AlCl3/Al3Sc(111) with mixed Al/Sc termination | RPBE//rev-vdW-DF2 (remark: the same calculation in rev-vdW-DF2 missed its lab check on binding energies) | harmonic free energy of adsorption at 10 Pa (200 °C) 0.29 eV | harmonic free energy of adsorption at 10 Pa (300 °C) 0.53 eV | harmonic free energy of adsorption at 10 Pa (400 °C) 0.76 eV
CO adsorbed on Co(0001) | optB88-vdW//rev-vdW-DF2 (remark: the same calculation in rev-vdW-DF2 missed its lab check on binding energies) | harmonic free energy of adsorption at 10 Pa (200 °C) -0.58 eV | harmonic free energy of adsorption at 10 Pa (300 °C) -0.35 eV | harmonic free energy of adsorption at 10 Pa (400 °C) -0.13 eV
atomic I adsorbed on Sc/Si-terminated ScSi(010) (axes c < a < b) | rev-vdW-DF2 (remark: this method missed its lab check on binding energies; the program warned about an electronic state) | harmonic free energy of adsorption at 10 Pa (200 °C) -2.87 eV | harmonic free energy of adsorption at 10 Pa (300 °C) -2.67 eV | harmonic free energy of adsorption at 10 Pa (400 °C) -2.47 eV
SiClI3 surface species on a Mo5Si3(110) slab with silicon termination | optB88-vdW//rev-vdW-DF2 (remark: the same calculation in rev-vdW-DF2 missed its lab check on binding energies; some starts fell apart, so it may be short-lived) | harmonic free energy of adsorption at 10 Pa (200 °C) -1.08 eV | harmonic free energy of adsorption at 10 Pa (300 °C) -0.80 eV | harmonic free energy of adsorption at 10 Pa (400 °C) -0.53 eV
cyclo[C(CH2CH3)(SiCl3)CHCHCHCH] adsorbed on Ni/Si-terminated NiSi(010) (axes b < a < c) | r²SCAN+rVV10//rev-vdW-DF2 (remark: the same calculation in rev-vdW-DF2 missed its lab check on binding energies) | harmonic free energy of adsorption at 10 Pa (200 °C) -0.93 eV | harmonic free energy of adsorption at 10 Pa (300 °C) -0.60 eV | harmonic free energy of adsorption at 10 Pa (400 °C) -0.28 eV
AlH2F/CoAl(110) with mixed Al/Co termination | rev-vdW-DF2 (remark: this method missed its lab check on binding energies) | harmonic free energy of adsorption at 10 Pa (200 °C) -2.26 eV | harmonic free energy of adsorption at 10 Pa (300 °C) -2.03 eV | harmonic free energy of adsorption at 10 Pa (400 °C) -1.79 eV
RuCl2(CO)3 surface species on a RuAl(100) slab with aluminum termination | RPBE//rev-vdW-DF2 (remark: the same calculation in rev-vdW-DF2 missed its lab check on binding energies; some starts fell apart, so it may be short-lived) | harmonic free energy of adsorption at 10 Pa (200 °C) -1.84 eV | harmonic free energy of adsorption at 10 Pa (300 °C) -1.55 eV | harmonic free energy of adsorption at 10 Pa (400 °C) -1.27 eV
HCN adsorbed on Si-terminated IrSi(011) (axes b < a < c) | optB88-vdW//rev-vdW-DF2 (remark: the same calculation in rev-vdW-DF2 missed its lab check on binding energies) | harmonic free energy of adsorption at 10 Pa (200 °C) 0.11 eV | harmonic free energy of adsorption at 10 Pa (300 °C) 0.36 eV | harmonic free energy of adsorption at 10 Pa (400 °C) 0.62 eV